First-principles data

According to r2SCAN, Ba2SrSn6 (No. 162) has a formation energy of -0.66 eV per atom.